Computed values

crystal  symmetry  method  result
Cu2InBSe4  I-4, #82  SevenNet-l3i5+D3(BJ) (machine-learned potential)  volume 20.5 Å³/atom
Fe3SnAl2  P4/mmm  PET-OMat-S (machine-learned potential)  shear modulus (Hill average) 79.56 GPa; Young's modulus (Hill average) 204.1 GPa; elastic constant C11 233.9 GPa; elastic constant C12 107.8 GPa; elastic constant C13 122.7 GPa; elastic constant C33 233.6 GPa